PBEsol gives GaAlO3 (space group R3) a lattice constant a of 4.911 Å and a lattice constant c of 13.82 Å. r2SCAN predicts that Pb substituting for Hf (site 1 of 4) in Hf4ZrNbN6 (space group P3m1) (25% Pb) has a lattice constant a of 3.213 Å, a lattice constant c of 17.48 Å, a mean distance from the doped site to its 6 nearest neighbours of 3.103 Å and a change in volume per atom of 13.57 %. PBE gives GaAl₂N₃ (space group R3, rhombohedral) a lattice constant a of 5.467 Å and a lattice constant c of 15.31 Å. As measured, TiAl (tetragonal P4/mmm) has a = 2.826, c = 4.074 Å (phase in multiphase Dy-doped Ti-Al alloy, XRD Rietveld refinement). As measured, TiAl (γ, tetragonal, P4/mmm) has a density of 3.84 g/cm³. r2SCAN gives L10 TiAl a lattice constant a of 2.815 Å, a lattice constant c of 4.053 Å, a density of 3.871 g/cm³, a mean distance to the nearest neighbour of 2.815 Å and a shortest distance between two atoms of 2.815 Å.